VMo2Si3C6 (space group P3m1), +2% uniaxial strain along [1-100] by mBEEF → computed VBM–CBM gap 0.00 eV
cadmium telluride by HSE → computed VBM–CBM gap 1.29 eV [expt.: band gap 1.5 eV (zinc blende)]